DFT results

When a Mg(Na) center in Ag1 F6 Na1 [R-3, no. 148] (1-in-4 replacement) is calculated with OFR2, the ΔE_sub is -3.53 eV.
When a Ca(Ba) center in tetragonal BaTiO3 (1-in-8 replacement) is calculated with HSE06 (remark: doubtful: it includes the strain energy of another functional's geometry), the ΔE_sub is 0.16 eV.
We ran r2SCAN+SOC on a Sb(Bi) center in Bi1 Ni2 Sc4 Zr1 [Fmmm, no. 69] (1-in-4 replacement) (remark: doubtful: it includes the strain energy of another functional's geometry) and found that its ΔE_sub is -0.81 eV.
We ran PBEsol on a Ge(Al) center in Al4 Ga3 Sr1 [P4/mmm, no. 123] (1-in-16 replacement) (remark: doubtful) and found that its ΔE_sub is 0.26 eV.
We ran PBEsol on a Sr(Ba) center in Ba2 O5 Sc2 [Pbam, no. 55] (1-in-8 replacement) and found that its ΔE_sub is 0.00 eV.
We ran r2SCAN on a Ni(Cu) center in Cu2 O4 Y1 [C2/c, no. 15] (1-in-8 replacement) and found that its ΔE_sub is -0.79 eV.
When Cl substituting for Br in vacancy-ordered double perovskite Cs2TeBr6 [Fm-3m] (1 in 24) is calculated with HSE06, the ΔE_sub is -0.20 eV.
We ran r2SCAN on Hg substituting for Ga in La3Co7Ga2 [C2/m] (1 in 6) (remark: doubtful) and found that its ΔE_sub is 0.62 eV.
We ran optB88-vdW on Pb substituting for Sb in Y5Sb3 [P63/mcm] (1 in 12) (remark: doubtful: it includes the strain energy of another functional's geometry) and found that its ΔE_sub is 1.01 eV.
We ran MACE-MPA-0 (machine-learned potential) on a Sn(Bi) center in Bi1 Ir1 Se1 [P213, no. 198] (1-in-8 replacement) and found that its ΔE_sub is -0.22 eV.
We ran r2SCAN+rVV10 on an Al(Fe) center in Co1 Fe3 Nb2 [P63/mmc, no. 194] (1-in-18 replacement) (remark: doubtful: it includes the strain energy of another functional's geometry) and found that its ΔE_sub is -0.96 eV.
We ran PBEsol on a Sb(Ta) center in N4 Ta1 Ti2 Zr1 [P2/m, no. 10] (1-in-4 replacement) and found that its ΔE_sub is 5.79 eV.